Simulation summary

With r2SCAN, we obtain for HfTiGe (#189) a ΔE_f of -0.76 eV per atom.

With rev-vdW-DF2, we obtain for ordered Mo0.75W0.25Te2 (#44) a ΔE_f of -0.21 eV per atom.

Calculations on TiRe3S4Se4 (#156) with HSE06+D3(BJ) (remark: doubtful: it includes the strain energy of another functional's geometry) yield a ΔE_f of -0.51 eV per atom.

Calculations on Nb2MoSe2Te4 (#156) with PET-OMat-S (machine-learned potential) (remark: doubtful: it includes the strain energy of another functional's geometry) yield a ΔE_f of -0.46 eV per atom.